First-principles data

[GGA-PBEsol] Mg2Si2PSbAs2 (C2), +3% biaxial strain in the (001) plane: cell volume per atom = 24.9 Å³ per atom
[PET-MAD-S 1.6 (machine-learned potential)] Li2CsCl3 (Immm): cell volume per atom = 24.2 Å³ per atom
[GGA-PBEsol] monoclinic Mo₂GeSi₃ (C2, monoclinic): cell volume per atom = 13.6 Å³ per atom
[GGA-PBEsol] orthorhombic LaCoNiAs₂ (F222, orthorhombic): cell volume per atom = 16.7 Å³ per atom
[MS-B86bl] rhombohedral Hf₂AlN (R3̄m, rhombohedral): cell volume per atom = 15.7 Å³ per atom
[GGA-PBEsol] monoclinic MgZn₃Se₂Te₂ (C2, monoclinic): cell volume per atom = 26.1 Å³ per atom
[PET-MAD-S 1.6 (machine-learned potential)] MgWS4 (P2/c): cell volume per atom = 20.2 Å³ per atom
[PET-MAD-S 1.6 (machine-learned potential)] tetragonal BeCdO₂ (I4̄2d, tetragonal), at 3 GPa: cell volume per atom = 10.1 Å³ per atom